Relaxed structures from a DFT study of the aqueous cleavage of the Si-Si bond of SiH2(OH)-SiH3 (a cluster model of silicon) by HF with H3O⁺; 3 further explicit waters, its parts already together

They can include metastable forms and fragments. Learned potentials proposed many of the starting structures.

The reactants' complex (1 F, 16 H, 5 O and 2 Si atoms, charge +1, singlet), relaxed in B3LYP-D4 in a continuum of water:
24
pbc="F F F"
O -0.227 1.724 -0.609
Si -1.837 2.001 -0.224
Si -2.85 0.062 0.639
F 0.642 -0.261 -2.217
O 1.721 0.936 0.916
O 0.762 -1.368 1.707
O 3.127 0.356 -1.125
O 0.147 -2.128 -0.84
H -0.01 1.057 -1.304
H -1.801 3.085 0.787
H -2.556 2.48 -1.433
H -4.272 0.335 0.977
H -2.796 -1.037 -0.361
H -2.142 -0.386 1.868
H 2.384 0.069 -1.697
H 2.382 0.687 0.158
H 0.93 1.338 0.422
H 1.384 0.062 1.298
H -0.01 -1.287 2.293
H 1.382 -1.955 2.171
H -0.797 -2.355 -0.885
H 3.708 -0.418 -1.044
H 0.331 -1.893 0.107
H 0.399 -1.106 -1.605

The products' complex (1 F, 16 H, 5 O and 2 Si atoms, charge +1, singlet), relaxed in B3LYP-D4 in a continuum of water:
24
pbc="F F F"
O -0.535 1.547 -0.47
Si 0.314 2.765 0.217
Si 0.968 -0.918 1.968
F -0.398 4.178 -0.15
O 0.061 -0.495 -1.996
O 2.452 -1.374 -1.63
O -2.564 0.241 0.622
O -1.702 -1.941 -0.874
H -1.334 1.14 -0.022
H 1.647 2.79 -0.402
H 0.303 2.68 1.687
H 0.614 -2.112 1.163
H -0.27 -0.243 2.428
H 1.771 -1.333 3.144
H -2.489 0.157 1.587
H 1.015 -0.832 -1.841
H 2.985 -1.331 -2.441
H 1.764 0.019 1.138
H -0.063 0.357 -1.473
H 2.939 -0.842 -0.98
H -2.093 -1.265 -0.272
H -3.459 0.582 0.459
H -0.613 -1.16 -1.57
H -1.314 -2.612 -0.29

An intermediate (1 F, 16 H, 5 O and 2 Si atoms, charge +1, singlet), relaxed in B3LYP-D4 in a continuum of water:
24
pbc="F F F"
O 2.028 1.812 0.139
Si 1.628 -0.297 0.998
Si -0.262 0.726 1.942
F 1.405 -1.903 1.526
O -0.028 2.344 -1.588
O -2.116 -1.452 -0.81
O -0.566 -0.236 -2.336
O -0.935 -3.1 0.702
H 1.328 2.111 -0.494
H 1.652 -0.558 -0.453
H 2.934 -0.025 1.628
H -1.178 1.215 0.878
H -1.017 -0.223 2.804
H 0.149 1.89 2.771
H 2.162 2.547 0.758
H 0.138 2.939 -2.338
H 0.3 -0.675 -2.331
H -0.779 2.738 -1.113
H -0.384 0.7 -2.064
H -2.596 -0.815 -0.251
H -1.437 -0.914 -1.428
H -1.605 -2.114 -0.186
H -0.76 -3.934 0.238
H -0.061 -2.779 1.009

An intermediate (1 F, 16 H, 5 O and 2 Si atoms, charge +1, singlet), relaxed in B3LYP-D4 in a continuum of water:
24
pbc="F F F"
O 0.04 0.607 1.406
Si -0.038 2.085 0.465
Si 1.672 2.554 -1.081
F -0.885 0.975 -0.785
O -1.716 -2.801 -0.44
O 1.85 -1.248 0.222
O -1.715 -1.145 1.581
O 0.057 -1.2 -1.57
H 0.375 0.767 2.304
H 0.649 2.862 1.6
H -1.296 2.88 0.458
H 1.434 2.155 -2.497
H 1.956 4.019 -1.07
H 2.93 1.878 -0.644
H -0.354 -0.298 -1.321
H -1.731 -1.788 0.794
H -2.576 -2.903 -0.882
H -0.607 -1.887 -1.26
H 1.38 -0.598 0.788
H 2.69 -0.823 -0.017
H -0.968 -0.392 1.459
H -2.587 -0.712 1.629
H -1.426 -3.701 -0.211
H 0.865 -1.284 -0.927
